Co3Fe5Pt2 (P4/mmm) was studied in r2SCAN, where its atomic volume equals 12.4 Å³/atom.

An Ag substitutional on Pd (site 1 of 2) in D022 Pd3V (I4/mmm) (1-in-24 replacement) was studied in HSE12s (remark: doubtful), where its total spin moment per cell equals 17.95 μ_B.

Within HSE06, a (110) slab of AsMo2S2 (P2_1/m) (d_slab = 11.2 Å) (remark: doubtful: it includes the strain energy of another functional's geometry) is found to have a γ_surf of 1.74 J/m2.

Within PBEsol, a Mn substitutional on vanadium (site 1 of 2) in Mo3V4 (R-3m) (1-in-16 replacement) is found to have a density of states within about 0.4 eV of the Fermi energy of 0.798 states/eV per atom.

Within PBEsol+SOC, Co2Ni5Pd2 (C2/m) is found to have a density of states within about 0.2 eV of the Fermi energy of 1.152 states/eV per atom, a largest local spin magnetic moment μ_spin of 1.814 μ_B and a largest absolute orbital contribution to an atom's magnetic moment of 0.080 μ_B.

A C substitutional on Sn (site 4 of 6) in SiSn (Pmm2) (8.33% C substitution) was studied in HISS, where its theoretical maximum gap around the Fermi energy equals 0.594 eV and its theoretical energy gap between occupied and unoccupied states equals 0.594 eV.

Sr2RuGa (R3m) was studied in PBEsol, where its elastic constant C33 equals 23.92 GPa, its elastic constant C44 equals 4.05 GPa and its isotropic Poisson ratio (VRH) equals 0.337.

Within TASK, a N substitutional on O in AlO6Sr2Zr (I4/mmm) (1-in-18 replacement) is found to have a density of states within about 0.4 eV of the Fermi energy of 0.464 states/eV per atom.